DFT results

| crystal | system | theory | remark | result |
|---|---|---|---|---|
| amorphous WO3 with 4.1 OH per nm² (a model of tungsten's native oxide), carrying the product of O-H* + Ru(C6H6)(chd) → O-Ru(C6H6)(chd·H)* | reaction Ru(C6H6)(chd·H)* + H2 → RuH(C6H6)* + chd·H2, cell footprint 1.46 nm² | r2SCAN+rVV10 | not checked against measurements; one patch of a glass that a learned potential made; other bonds change too; the gaseous product is hardly bound there | ΔE<sub>rxn</sub> (separated reactants → adsorbed products) 0.28 eV |
| clean Ru(0001) surface | reaction Ru(tmm)(CO)3 → C7H5O3Ru* + H* (by C-H scission; Ru(tmm)(CO)3 = tricarbonyl(trimethylenemethane)ruthenium) at a full inhibitor layer of butyltrihydroxysilane (bound by Si(nBu)(OH)3 → SiC4H11O3* + ½ H2; 5.1 per nm²), less one molecule per cell,, cell footprint 1.57 nm² | rev-vdW-DF2//r2SCAN+rVV10 | not checked against measurements; an unconfirmed saddle; the reference layer relaxed to a lower form | apparent barrier (transition state vs. separated reactants) 1.15 eV; activation energy from the adsorbed state 1.60 eV; ΔE<sub>TS</sub> = E<sub>TS</sub>(with inhibitor) − E<sub>TS</sub>(without inhibitor), best site on each surface 4.18 eV |
| W(110)-(2×1)-O (0.5 ML, threefold hollow sites) | MoCl5 adsorbed on a full inhibitor layer of butanethiol (bound by BuSH → C4H9S* + ½ H2; 5.3 per nm²), cell footprint 1.70 nm² | rev-vdW-DF2//r2SCAN+rVV10 | not checked against measurements; the adsorbed precursor is ionized, so this holds only at about one per cell | energy of molecular adsorption, with negative values meaning bound -1.14 eV |
| wurtzite ZnO(0001) surface hydroxylated with 5.6 OH/nm² at bridging sites | reaction [C4H9S]* + Ru(EtCp)2 → EtCp* + [C4H9S]Ru(EtCp) (Ru(EtCp)2 = bis(ethylcyclopentadienyl)ruthenium) at a full inhibitor layer of butanethiol (bound by BuSH + OH* → C4H9S* + H2O; 5.5 per nm²), less one molecule per cell,, 1.44 nm² surface unit cell, gas-phase pressure of 10 Pa | transition-state theory on rev-vdW-DF2//r2SCAN+rVV10 | not checked against measurements; from a constrained structure, not a true saddle; the final products' energy is unknown; the polar slab has an unscreened field; with estimated vibrations | base-10 logarithm of the per-site net rate in s⁻¹ at 150 °C, assuming no competing reactions -63.7; base-10 logarithm of the per-site net rate in s⁻¹ at 250 °C, assuming no competing reactions -51.8; base-10 logarithm of the per-site net rate in s⁻¹ at 350 °C, assuming no competing reactions -43.7 |
| clean Cu(111) surface | (cyclopentadienyl)tris(dimethylamido)hafnium adsorbed on a full inhibitor layer of butyltrihydroxysilane (bound by Si(nBu)(OH)3 → SiC4H11O3* + ½ H2; 5.4 per nm²), less one molecule per cell,, cell footprint 1.48 nm² | r2SCAN+rVV10 | the reference layer relaxed to a lower form | d<sub>min</sub>(Hf_molecule–H_inhibitor) 3.18 Å; h(Hf) of the precursor above the uppermost heavy atom of the unperturbed layer 3.6 Å; adsorbate net charge from Bader analysis 0.01 e |
| a-HfO<sub>2</sub> slab with 6.7 surface OH per nm² | reaction O-H* + HfCl4 → O-HfCl3* + HCl at a full inhibitor layer of FC6H4NH2 (bound by FC6H4NH2 + OH* → C6H5NF* + H2O; 3.3 per nm²), cell footprint 1.19 nm² | optB88-vdW//r2SCAN+rVV10 | not checked against measurements; from a constrained structure, not a true saddle; one patch of a glass that a learned potential made; the top may be a constrained point on the way into the layer | apparent barrier (transition state vs. separated reactants) -0.53 eV; ΔE<sub>TS</sub> = E<sub>TS</sub>(with inhibitor) − E<sub>TS</sub>(without inhibitor), best site on each surface 0.96 eV |
| pristine (100) surface of TiN | reaction [C4H9S]* + GaCl3 → Cl* + [C4H9S]GaCl2 at a full inhibitor layer of butanethiol (bound by BuSH → C4H9S* + ½ H2; 5.6 per nm²), 1.78 nm² surface unit cell, gas-phase pressure of 10 Pa | transition-state theory on rev-vdW-DF2//r2SCAN+rVV10 | not checked against measurements; in the adsorbed product the ligand only bridges to the surface; other bonds change too; the reference layer relaxed to a lower form; with estimated vibrations | activation energy from the local Arrhenius slope for gaseous product desorption at 250 °C 0.92 eV; log10 of the first-order rate constant for desorption of the gaseous product in s⁻¹ at 250 °C 10.7 |
| a-Si<sub>3</sub>N<sub>4</sub> with an areal density of 4.3 per nm² for NH<sub>2</sub> and 4.3 per nm² for NH | tetrakis(dimethylamido)hafnium adsorbed on a full inhibitor layer of octylphosphonic acid (bound by OctPO3H2 + NH2* → PC8H18O3* + NH3; 4.3 per nm²), less one molecule per cell,, cell footprint 1.16 nm² | r2SCAN+rVV10 | not checked against measurements; one patch of a glass that a learned potential made; the reference layer relaxed to a lower form; the slab has a lower form | energy of molecular adsorption, with negative values meaning bound -0.66 eV |
| methylated amorphous SiO2 (a model of SiOCH), with 2.8 Si-CH3 and 1.4 OH per nm² | reaction O-[C3H9Si]* + Cu(dmap)2 → O-Cu(dmap)* + [C3H9Si]dmap (Cu(dmap)2 = bis(1-dimethylamino-2-propoxo)copper) at a full inhibitor layer of (dimethylamino)trimethylsilane (bound by SiMe3(NMe2) + H* → SiC3H9* + C2H7N; 0.7 per nm²), 1.45 nm² cell, gas at 10 Pa | transition-state theory on HSE06-D3(BJ)//r2SCAN+rVV10 | not checked against measurements; one patch of a glass that a learned potential made; the slab may have a lower form; with estimated vibrations | log10 of the surface reaction rate constant relative to the adsorbed state, k in s⁻¹, T = 250 °C -2.8 |
| clean Ir(111) surface | HfCl4 adsorbed on a full inhibitor layer of aniline (bound by aniline → aniline*; 1.3 per nm²), cell footprint 1.59 nm² | transition-state theory on r2SCAN+rVV10 | not checked against measurements; with estimated vibrations | activation energy for molecular desorption from the Arrhenius equation at 250 °C 2.92 eV; log₁₀ of the Arrhenius prefactor for desorption of the intact molecule, in s⁻¹, at 250 °C 17.3; log10 k<sub>des</sub> (k<sub>des</sub> in s⁻¹) for desorption of the intact molecule at 150 °C -17.5; log10 k<sub>des</sub> (k<sub>des</sub> in s⁻¹) for desorption of the intact molecule at 250 °C -10.8; log10 k<sub>des</sub> (k<sub>des</sub> in s⁻¹) for desorption of the intact molecule at 350 °C -6.3 |
| Mo(110)-(2×1)-O (0.5 ML, threefold hollow sites) | reaction [C4H9S]* + Hf(NMe2)4 → NMe2* + [C4H9S]Hf(NMe2)3 (Hf(NMe2)4 = tetrakis(dimethylamido)hafnium) at a full inhibitor layer of butanethiol (bound by BuSH → C4H9S* + ½ H2; 5.0 per nm²), 1.82 nm² surface unit cell, gas-phase pressure of 10 Pa | transition-state theory on r2SCAN+rVV10 | not checked against measurements; from a constrained structure, not a true saddle; with estimated vibrations | k<sub>B</sub> T² d ln k/dT for the reaction from the adsorbed state at 250 °C 3.74 eV; log10(ν / s⁻¹) of the reaction out of the adsorbed state at 250 °C 7.8; log10 of the surface reaction rate constant relative to the adsorbed state, k in s⁻¹, T = 250 °C -28.2; log10 of the reactive sticking probability at 250 °C -41.5 |
| GaN(0001) with 3/4 ML OH and 1/4 ML H<sub>2</sub>O on the top-layer Ga atoms | reaction O-H* + HfCl4 → O-HfCl3* + HCl, 1.05 nm² surface unit cell, gas-phase pressure of 10 Pa | transition-state theory on ωB97M-V//r2SCAN+rVV10 | r2SCAN+rVV10 missed its lab check on sticking probabilities; a lower path may exist; includes a surface proton's move; other bonds change too; the polar slab has an unscreened field; the slab has a lower form | k<sub>B</sub> T² d ln k/dT for the reaction from the adsorbed state at 250 °C 0.26 eV; log10 of the surface reaction rate constant relative to the adsorbed state, k in s⁻¹, T = 250 °C 9.9 |
| monoclinic ZrO<sub>2</sub>(-111), hydroxylated (4.5 bridging OH per nm²) | reaction O-H* + MoO2(acac)2 → O-MoO2(acac)* + Hacac (MoO2(acac)2 = bis(acetylacetonato)dioxomolybdenum), cell footprint 1.33 nm² | optB88-vdW//r2SCAN+rVV10 | not checked against measurements | ΔE<sub>rxn</sub> (separated reactants → adsorbed products) -2.71 eV; E(separated products) − E(separated reactants) -1.73 eV; by-product desorption energy 0.97 eV |
| uncovered cubic TaN(100) in a distorted form | reaction butanal → C4H7O* + H* (by C-H scission, with the H going to the surface's N), cell footprint 1.54 nm² | r2SCAN+rVV10 | not checked against measurements; its electronic state is in doubt; the ideal slab's distortion is peculiar to this cell | ΔE<sub>rxn</sub> (separated reactants → adsorbed products) -1.96 eV |
| w-CoO(0001) with a bridging OH density of 5.7 × 10¹⁴ cm⁻² (Co native oxide model) | reaction [C4H9O3P]H* + MoO2Cl2 → [C4H9O3P]MoOCl2(OH)* at a full inhibitor layer of butylphosphonic acid (bound by BuPO3H2 → PC4H10O3* + H*; 2.8 per nm²), cell footprint 1.40 nm² | r2SCAN+rVV10 | not checked against measurements; a chelated product may be lower; its electronic state is in doubt | ΔE<sub>rxn</sub> (separated reactants → adsorbed products) -1.12 eV |
| Si<sub>0.5</sub>Ge<sub>0.5</sub>(100) whose mixed Si-Ge dimers bear OH on Si and H on Ge, on alternating sides of the row | MoO2Cl2 adsorbed, cell footprint 1.22 nm² | optB88-vdW//r2SCAN+rVV10 | not checked against measurements; a lower, reacted state exists; one random arrangement of the alloy | energy of molecular adsorption, with negative values meaning bound -0.92 eV |
| amorphous InGaZnO4 with 6.9 OH per nm² | reaction Ru(tmm)(CO)3 → Ru(tmm)(CO)2* + CO (Ru(tmm)(CO)3 = tricarbonyl(trimethylenemethane)ruthenium) at a full inhibitor layer of aniline (bound by aniline + OH* → C6H6N* + H2O; 4.3 per nm²), 1.16 nm² cell, gas at 10 Pa | transition-state theory on optB88-vdW//r2SCAN+rVV10 | not checked against measurements; from a constrained structure, not a true saddle; one patch of a glass that a learned potential made; the final products' energy is unknown; the slab has a lower form; with estimated vibrations | base-10 logarithm of the per-site net rate in s⁻¹ at 150 °C, assuming no competing reactions -45.3; base-10 logarithm of the per-site net rate in s⁻¹ at 250 °C, assuming no competing reactions -36.8; base-10 logarithm of the per-site net rate in s⁻¹ at 350 °C, assuming no competing reactions -31.0 |
| pristine (110) surface of NiAl | reaction Ru(tmm)(CO)3 → Ru(tmm)(CO)2* + CO* (Ru(tmm)(CO)3 = tricarbonyl(trimethylenemethane)ruthenium), cell footprint 0.92 nm² | rev-vdW-DF2//r2SCAN+rVV10 | r2SCAN+rVV10 missed its lab check on barriers; a higher saddle may lie on the way; a lower path may exist | apparent barrier (transition state vs. separated reactants) -0.42 eV |
| bare WC(0001), ending in W | inhibitor layer of (dimethylamino)trimethylsilane (bound by SiMe3(NMe2) → SiC4H12N* + CH3*), 0.88 nm² cell | r2SCAN+rVV10 | this method missed its lab check on layers' densities and losses; another form of the layer is likelier; sensitive to the site; this form may be reached only by further steps | differential adsorption reaction energy per molecule, 0 → 1.1 molecules/nm² (negative = exothermic) -3.64 eV |
| clean Pt(111) surface | reaction Ru(EtCp)(dmpd) → Ru(EtCp)* + dmpd* (Ru(EtCp)(dmpd) = (2,4-dimethylpentadienyl)(ethylcyclopentadienyl)ruthenium), cell footprint 1.07 nm² | RPBE//r2SCAN+rVV10 | r2SCAN+rVV10 missed its lab check on barriers; a higher saddle may lie on the way; crowded by its periodic images; its electronic state is in doubt; the adsorbed molecule has a nearly broken bond; the saddle may be that of another motion | activation energy from the adsorbed state 0.86 eV |
| a-Al<sub>2</sub>O<sub>3</sub> slab with 7.2 surface OH per nm² | reaction O-H* + Ru(dmpd)2 → O-Ru(dmpd)* + Hdmpd (Ru(dmpd)2 = bis(2,4-dimethylpentadienyl)ruthenium), cell footprint 2.22 nm² | optB88-vdW//r2SCAN+rVV10 | not checked against measurements; one patch of a glass that a learned potential made; the slab has a lower form | ΔE<sub>rxn</sub> (separated reactants → adsorbed products) -0.65 eV; E(separated products) − E(separated reactants) 0.29 eV; by-product desorption energy 0.94 eV |
| bare CoSi2(111), ending in a Si-Co-Si trilayer | HfCl4 adsorbed on a full inhibitor layer of aniline (bound by aniline → C6H6N* + H*; 3.6 per nm²), less one molecule per cell,, 1.10 nm² cell, gas at 10 Pa | transition-state theory on rev-vdW-DF2//r2SCAN+rVV10 | not checked against measurements; with estimated vibrations | common logarithm of the fraction of sites occupied by the intact molecule at equilibrium at 250 °C, disregarding reactions -4.0 |
| native oxide of molybdenum, modeled as amorphous MoO<sub>3</sub> with 4.1 OH per nm² | reaction O-[C4H12NSi]* + HfCl4 → O-HfCl3* + [C4H12NSi]Cl at a full inhibitor layer of bis(dimethylamino)dimethylsilane (bound by SiMe2(NMe2)2 + H* → SiC4H12N* + C2H7N; 2.0 per nm²), less one molecule per cell,, 1.46 nm² surface unit cell, gas-phase pressure of 10 Pa | transition-state theory on HSE06-D3(BJ)//r2SCAN+rVV10 | not checked against measurements; a surface atom is drawn up, over an unknown barrier; from a constrained structure, not a true saddle; one patch of a glass that a learned potential made; the reference layer relaxed to a lower form; with estimated vibrations | log10 of the surface reaction rate constant relative to the adsorbed state, k in s⁻¹, T = 250 °C -4.8 |
| clean C54-TiSi<sub>2</sub>(001) | MoCl5 adsorbed on a full inhibitor layer of bis(dimethylamino)dimethylsilane (bound by SiMe2(NMe2)2 → SiC4H12N* + C2H6N*; 1.3 per nm²), cell footprint 1.57 nm² | transition-state theory on r2SCAN+rVV10 | not checked against measurements; the inhibitors move aside, over an unknown barrier; the slab has a lower form; with estimated vibrations | activation energy for molecular desorption from the Arrhenius equation at 400 °C 5.88 eV; log₁₀ of the Arrhenius prefactor for desorption of the intact molecule, in s⁻¹, at 400 °C 19.4; log10 k<sub>des</sub> (k<sub>des</sub> in s⁻¹) for desorption of the intact molecule at 250 °C -37.3; log10 k<sub>des</sub> (k<sub>des</sub> in s⁻¹) for desorption of the intact molecule at 400 °C -24.6; log10 k<sub>des</sub> (k<sub>des</sub> in s⁻¹) for desorption of the intact molecule at 550 °C -16.6 |